Hg2ZnS3 (Cc), wavelength: 355, thickness: 2000, diameter: 50, bias: 3, gap: HSE06, bands: semilocal | HSE06, with r²SCAN's spin-orbit correction | theoretical absorber energy bandgap (Eg) in the photodiode: 1.18 eV
27R-silicon carbide | HSE06, without spin-orbit coupling | theoretical absorber energy bandgap (Eg) in the photodiode: 2.92 eV
tetragonal InKTe2 (I4/mcm) | HSE06, with r²SCAN's spin-orbit correction | theoretical absorber energy bandgap (Eg) in the photodiode: 1.61 eV
tetragonal BeHg3S4 (I-42m) | HSE06, with r²SCAN's spin-orbit correction | theoretical absorber energy bandgap (Eg) in the photodiode: 1.39 eV